{"formula": "ordered Na0.5Li0.5NbO3", "sg": "R3, rhombohedral", "xc": "DFT-PBEsol", "ΔH_mix relative to NaNbO3 (R-3) and LiNbO3 (R-3) [meV/atom]": 9.122}